- melt-quenched amorphous B22Cu56P22: r2SCAN (remark: a learned potential made the glass) mass density ρm 5.941 g/cm^3, energy of formation ΔEf 0.132 eV/atom
- melt-quenched amorphous Hf0.94Mg0.06O1.94: r2SCAN+rVV10 (remark: a learned potential made the glass) Cahill-Watson-Pohl minimum thermal conductivity at room temperature 0.93 W m-1 K-1, high-temperature limit of the Cahill-Pohl minimum thermal conductivity 1.0 W m-1 K-1, longitudinal sound velocity vl 4.90 km s⁻¹, transverse sound velocity vt 2.50 km s⁻¹
- amorphous Sb25Se75: r2SCAN+rVV10 (remark: a learned potential made the glass; this method failed its lab check; its conductivities tend to be low) κAF(300 K) 0.151 W m-1 K-1, thermal diffusivity α at room temperature 0.114 mm²/s
- melt-quenched amorphous Si0.71B0.24P0.05O1.905: r2SCAN+rVV10 (remark: a learned potential made the glass; the cells have voids) electronic dielectric constant εel 2.12, static dielectric constant 3.70
- melt-quenched amorphous Hf0.6Ta0.29Al0.11O2.09: r2SCAN+rVV10 (remark: a learned potential made the glass) isochoric specific heat capacity from harmonic phonons at 500 K 0.346 kJ/(kg K), isochoric specific heat capacity from harmonic phonons at 600 K 0.359 kJ/(kg K)
- amorphous Sb45Ge6Se49: r2SCAN+rVV10 (remark: a learned potential made the glass) isochoric specific heat capacity from harmonic phonons at 100 K 0.196 kJ/(kg K), isochoric specific heat capacity from harmonic phonons at 150 K 0.224 kJ/(kg K), isochoric specific heat capacity from harmonic phonons at 200 K 0.236 kJ/(kg K), isochoric specific heat capacity from harmonic phonons at 250 K 0.243 kJ/(kg K), isochoric specific heat capacity from harmonic phonons at room temperature 0.246 kJ/(kg K), isochoric specific heat capacity from harmonic phonons at 400 K 0.250 kJ/(kg K)
- amorphous Sb21Si15Te64: r2SCAN+rVV10 (remark: a learned potential made the glass) isochoric specific heat capacity from harmonic phonons at 100 K 0.170 kJ/(kg K), isochoric specific heat capacity from harmonic phonons at 150 K 0.192 kJ/(kg K), isochoric specific heat capacity from harmonic phonons at 200 K 0.203 kJ/(kg K), isochoric specific heat capacity from harmonic phonons at 250 K 0.210 kJ/(kg K), isochoric specific heat capacity from harmonic phonons at room temperature 0.214 kJ/(kg K), isochoric specific heat capacity from harmonic phonons at 400 K 0.218 kJ/(kg K)
- melt-quenched amorphous Si–H (71 at.% Si and 29 at.% H, 2.056 g/cc): r2SCAN (remark: a learned potential made the glass) static dielectric constant 11.501
- melt-quenched amorphous B0.37Al0.29Si0.25Ti0.09O1.67: r2SCAN (remark: a learned potential made the glass) static dielectric constant 5.265
- melt-quenched amorphous Sb0.5Se0.5: r2SCAN with HSE06's shift (remark: a learned potential made the glass; this method failed a lab check: Tauc gap, between like materials) computed Tauc optical gap 0.908 eV
- melt-quenched amorphous Si0.6B0.27N0.13 (2.103 g/cc): r2SCAN+rVV10 (remark: a learned potential made the glass; this method failed its lab check; its conductivities tend to be low) Allen-Feldman thermal conductivity at 600 K 0.771 W m-1 K-1
- melt-quenched amorphous As27Ge15Se43Te15: r2SCAN (remark: a learned potential made the glass) static dielectric constant 11.932
- melt-quenched amorphous As17Sb27Se44Si12: r2SCAN+rVV10 (remark: a learned potential made the glass) isochoric specific heat capacity from harmonic phonons at 100 K 0.203 kJ/(kg K), isochoric specific heat capacity from harmonic phonons at 150 K 0.240 kJ/(kg K), isochoric specific heat capacity from harmonic phonons at 200 K 0.260 kJ/(kg K), isochoric specific heat capacity from harmonic phonons at 250 K 0.272 kJ/(kg K), isochoric specific heat capacity from harmonic phonons at room temperature 0.279 kJ/(kg K), isochoric specific heat capacity from harmonic phonons at 400 K 0.287 kJ/(kg K)
- melt-quenched amorphous Al0.7Nb0.24La0.06O1.74: r2SCAN+rVV10 (remark: a learned potential made the glass; this method failed its lab check; its conductivities tend to be low) Allen-Feldman thermal conductivity at 600 K 1.28 W m-1 K-1
- melt-quenched amorphous Hf0.82Si0.18O2: r2SCAN+rVV10 (remark: a learned potential made the glass; this method failed its lab check; its conductivities tend to be low) κAF(300 K) 0.751 W m-1 K-1, thermal diffusivity α at room temperature 0.309 mm²/s
- amorphous Ge42S35Se23: r2SCAN+rVV10 (remark: a learned potential made the glass) isochoric specific heat capacity from harmonic phonons at 500 K 0.404 kJ/(kg K), isochoric specific heat capacity from harmonic phonons at 600 K 0.407 kJ/(kg K)
- melt-quenched amorphous Si0.5B0.39Ge0.11O1.805: r2SCAN+rVV10 (remark: a learned potential made the glass; the cells have voids) longitudinal sound velocity vl 4.92 km s⁻¹, transverse sound velocity vt 2.83 km s⁻¹
- melt-quenched amorphous Si0.4N0.4O0.2, Si-site Ni: HSE06 (remark: this method failed its lab check in oxides; a learned potential made the glass) standard deviation over sites of the +1/0 transition level above the valence band edge 0.44 eV, standard deviation over sites of the 0/-1 transition level above the valence band edge 0.67 eV, standard deviation over sites of the -1/-2 transition level above the valence band edge 0.69 eV
- melt-quenched amorphous HfLuOxNy (Hf:Lu = 70:30, O:N = 50:50): r2SCAN+rVV10 (remark: a learned potential made the glass) isochoric specific heat capacity from harmonic phonons at 100 K 0.111 kJ/(kg K), isochoric specific heat capacity from harmonic phonons at 150 K 0.157 kJ/(kg K), isochoric specific heat capacity from harmonic phonons at 200 K 0.193 kJ/(kg K), isochoric specific heat capacity from harmonic phonons at 250 K 0.220 kJ/(kg K), isochoric specific heat capacity from harmonic phonons at room temperature 0.239 kJ/(kg K), isochoric specific heat capacity from harmonic phonons at 400 K 0.264 kJ/(kg K)
- amorphous Ti60Zr40 oxide: r2SCAN+rVV10 (remark: a learned potential made the glass; this method failed its lab check; its conductivities tend to be low) Allen-Feldman thermal conductivity at 600 K 1.33 W m-1 K-1
- hydrogenated amorphous silicon, with 10% H, vacant H site, mean over sites: HSE06 (remark: this method failed its lab check in oxides; a learned potential made the glass) (0/+) donor level above the valence band 0.53 eV, (0/+) donor level below the conduction band 0.94 eV, (−/0) acceptor level above the valence band 0.73 eV, (−/0) acceptor level below the conduction band 0.74 eV
- melt-quenched amorphous SiCaOxNy (Si:Ca = 82:18, O:N = 38:62): r2SCAN (remark: a learned potential made the glass) static dielectric constant 9.237
- amorphous Hf77Al15Zr8 oxynitride with 42% N: r2SCAN+rVV10 (remark: a learned potential made the glass) Born effective charge averaged over Al atoms 2.96 e, Born effective charge averaged over Hf atoms 4.82 e, Born effective charge averaged over N atoms -3.22 e, Born effective charge averaged over O atoms -2.62 e, Born effective charge averaged over Zr atoms 5.12 e
- melt-quenched amorphous Al0.5N0.5, B interstitial defect, mean over sites, Fermi level at the valence band's top, against α-rhombohedral B: r2SCAN (remark: the same calculation in HSE06 failed its lab check in oxides; a learned potential made the glass) defect formation energy (q = +3) -2.02 eV, defect formation energy (q = +2) -0.60 eV, defect formation energy (q = +1) 0.56 eV